Simulation summary

We ran transition-state theory on ωB97M-V//r2SCAN+rVV10 on the reaction RuO4 → RuO4 (which only trades O with the surface, and is left with no bond to it) on amorphous SiO2 slab bearing 4.1 surface Si-CH3 groups per nm² (surface cell area 1.45 nm², p = 10 Pa) (remark: r2SCAN+rVV10 missed its lab check on sticking probabilities; a lower path may exist; a lower, reacted state exists; its electronic state is in doubt; may include the release of crowding strain; one patch of a glass that a learned potential made; the saddle may be that of another motion; the slab may have a lower form; with estimated vibrations) and found that its log10(k/s⁻¹) from the adsorbed state at 250 °C is -13.5.